- clean (100) facet of the cubic polymorph of TaN (distorted structure), Co atom (bonded to 5 C; one of 2 alike) of intact adsorbed dicobalt hexacarbonyl tert-butylacetylene, coverage 0.65 × 10¹⁴ cm⁻²: PBEsol ΔSCF on r²SCAN+rVV10 geometries (remark: its lab check passed, but had no case like this; the thin slab distorts; the surface is metastable, as it has a lower form; a lower magnetic state wasn't used; partly dissociated, with a bond stretched by over 18%; the slab is probably too thin, so it may be 0.4 eV off; its calibration, in a metal, may not carry over; less sure for a transition metal in a compound) core-level Co 2p3/2 binding energy (from the Fermi level, calibrated to one measured line) 779.88 eV
- clean (0001) surface of cobalt, surface Co atom (bonded to 9 Co, and to C of the adsorbate; level with the adsorbate-free surface's top heavy atom; one of 2 alike) beside intact adsorbed Mo(C6H6)2, coverage 1.19 × 10¹⁴ cm⁻²: RPBE ΔSCF on r²SCAN+rVV10 geometries (remark: its lab check passed, but had no case like this; partly dissociated, with a bond stretched by over 18%; its calibration, in a metal, may not carry over; about the mean of a spin-split line) core-level Co 2p3/2 binding energy (from the Fermi level, calibrated to one measured line) 778.13 eV
- clean (100) surface of MgO, Co atom (bonded to 7 C) of intact adsorbed CoCp(CO)2, coverage 0.71 × 10¹⁴ cm⁻²: PBEsol ΔSCF on r²SCAN+rVV10 geometries (remark: its lab check passed, but had no case like this; its calibration, in a metal, may not carry over; less sure, as electrons probably drifted into a level that the hole pulls down; less sure for a transition metal in a compound) core-level Co 2p3/2 binding energy (from the vacuum level of the adsorbate-free surface, calibrated to one measured line) 786.04 eV
- bare CoSi2(111), ending in a Si-Co-Si trilayer, surface Co atom (bonded to 7 Si, and to P of the adsorbate; 2.0 Å below the adsorbate-free surface's top heavy atom) beside reacted PCl3 (split into P (on Co and Si), 2 × Cl (on Si) and Cl (on Co and Si)), coverage 0.91 per nm²: PBEsol ΔSCF on r²SCAN+rVV10 geometries (remark: its lab check passed, but had no case like this; its calibration, in a metal, may not carry over; other products may be lower) core-level Co 2p3/2 binding energy (from the Fermi level, calibrated to one measured line) 778.55 eV
- bare NiSi(010), in the setting Pnma, whose b is the shortest axis, Co atom (bonded to 5 C and Co) of intact adsorbed dicobalt hexacarbonyl tert-butylacetylene, coverage 0.44 per nm²: RPBE ΔSCF on r²SCAN+rVV10 geometries (remark: its lab check passed, but had no case like this; the thin slab distorts; the surface is metastable, as it has a lower form; partly dissociated, with a bond stretched by over 18%; its calibration, in a metal, may not carry over; a bond of the surface opens; less sure for a transition metal in a compound) core-level Co 2p3/2 binding energy (from the Fermi level, calibrated to one measured line) 779.37 eV